Calculated properties

formula  space group  case  functional  result
monoclinic IrSrO₄  C2/c  neutral missing oxygen atom (v_{O}), O-rich  r2SCAN meta-GGA  formation energy 1.78 eV
(110)-oriented beta-chromic arsenate surface  -  slab: large  the study of adsorption in HSE06+D4 (starting from r²SCAN's structures)  adsorption energy of OH by HSE06+D4 1.28 eV
Bi3Fe5O12  Ia-3d  -  r²SCAN+U  density 7.23 g/cm³; energy above competing phases 13 meV/atom
AgAlGeS4  Pc  -  HSE06 hybrid DFT  formation energy -0.67 eV per atom
cubic Ru₁₅NiSi₁₆  Fm3̄m  -  r2SCAN meta-GGA  density 8.53 g/cm³; energy above competing phases 51 meV/atom; cohesive energy 6.03 eV/atom; states at Fermi level 0.19 per eV per atom
rutile-type ZrO2  P42/mnm  interstitial He  r2SCAN meta-GGA  change of the cell's net moment with one He atom added 0.00 μB
(0001)-oriented trigonal Sc₆CsS₉ surface  P3̄1m  -  r²SCAN+rVV10  work function 1.95 eV
triclinic Ta₆LaSr₈O₂₄  P1  -  HSE06 hybrid DFT  theoretical band gap 1.41 eV